First-principles data

According to r2SCAN, MAX-phase Ti<sub>2</sub>GaC has an elongation of the equilibrium crystal shape of 1.17, a degree of flatness of the equilibrium particle shape of 1, a Wulff area ratio A<sub>hkl</sub>/A<sub>total</sub> for the dominant form of 42 %, an area-weighted mean surface energy from the Wulff construction of 2.175 J m-2, a formation energy of a 5 nm nanoparticle of -0.614 eV/atom and a Wulff crystal sphericity of 0.93.

At the r2SCAN level, rhombohedral Sc<sub>2</sub>SiS [R-3m] shows an atomic volume of 19.2 Å³/atom.

At the r²SCAN+rVV10 level, monoclinic MoGa<sub>31</sub>Sb<sub>8</sub>As<sub>24</sub> [Cm] shows a site magnetic moment (max.) of 1.73 Bohr magnetons, a saturation magnetization of 0.00 T, a magnitude of the spin polarization at the Fermi level of 0.00 % and a magnetic energy difference ΔE = E<sub>other</sub> − E<sub>FM</sub> (lowest-energy other order) of -4 meV per magnetic atom.

According to a hydrogen-like model (on r²SCAN's band mass), a Li interstitial in minium (red lead) (remark: a hydrogen-like estimate) has a position of the defect's donor level below E<sub>CBM</sub> of 0.02 eV and an ionization energy of the deepest defect level, measured from the nearer band edge of 0.02 eV.

At the r2SCAN level, monoclinic LuMg<sub>4</sub>Al<sub>3</sub>Cr<sub>4</sub>S<sub>16</sub> [P2/m] shows an atomic volume of 19.4 Å³/atom.

At the r2SCAN level, a single oxygen impurity atom in orthorhombic titanium niobium carbide TiNb<sub>3</sub>C<sub>4</sub> [Cmmm] shows a solution energy of O on the C site of -3.40 eV, a C-site substitutional solution enthalpy of O at solute saturation of 0.53 eV and a relaxation volume of O on the C site of 0.8 Å³.

At the r2SCAN level, the (10-10) surface of HfCuGe [P-62m] shows a surface formation energy of 1.61 J m-2.

According to r2SCAN, the (100) surface of HfTiN [Cmmm] has a WF of 3.62 eV.